Computed values

sodium orthoantimonate in P2/c, No. 13 by Boltzmann equation in r²SCAN+rVV10 => share of the lattice thermal conductivity that is tunnelling between modes at 300 K by the Boltzmann equation in r2SCAN 9.36 %, ratio of the best direction's lattice thermal conductivity to the worst's at 300 K by the Boltzmann equation in r2SCAN 1.56, lattice thermal conductivity in its worst direction at 300 K by the Boltzmann equation in r2SCAN 3.05 W/(m K), mean width of the phonons, as a share of their frequency, at 300 K by the Boltzmann equation in r2SCAN 2.39 %, mean lattice thermal conductivity in r2SCAN with dispersion forces at 300 K 3.9 W/(m K)
PbZrO$_{4}$ in Cmmm, No. 65 by r²SCAN+rVV10 => shear modulus 74 GPa, Young's modulus 196 GPa
NaY$_{2}$RuO$_{6}$ in P2$_{1}$/c, No. 14 by r2SCAN meta-GGA => shear modulus 65 GPa, Young's modulus 165 GPa
CuRuO$_{4}$ in Pnc2, No. 30 by r²SCAN, with independent particles => film's extinction coefficient k at 248 nm 1.44, film's refractive index n at 248 nm 1.78